Simulation summary

[r²SCAN+rVV10] Rb2NiPt2Se4 (Fmmm): c-axis hole mass m_h,c = 0.69 mₑ, m*_h,b = 1.0 mₑ, a-axis hole mass m_h,a = 1.8 mₑ